Compound	System	Method	Remark	κ_lat(300 K) at a defect concentration of 1×10²¹ cm⁻³ [W/m·K]
zinc blende SiC	Li(C), charge state +3, Li relaxed off-center, resembling an interstitial–vacancy pair, free-carrier scattering neglected	HSE06 (partly with r²SCAN force constants) + T-matrix and Boltzmann transport	the same calculation in r2SCAN missed its lab check on dopants that give free carriers; the defect's scattering is probably a little low; may not be converged in the phonon mesh; rough, as it's largely extrapolated to long waves; from a small supercell, whose images affect the defect strongly	89.0